Simulation summary

We ran r2SCAN molecular dynamics on the recoil ejection of SiF3 from the surface of surface formed when 13.5 F atoms per nm² are added to clean Si(100) with p(2×2) dimer buckling (one run with SiF3 recoiling as a unit at an initial 4.865 eV along the outward normal, bound to the surface by 1 Si–Si bond, its Si starting 1.24 Å below the uppermost atom, 1.18 nm² supercell at 0 K) and found that its magnetic moment within the SiF3's atomic spheres (at 264.44 fs) is 0.46 μB.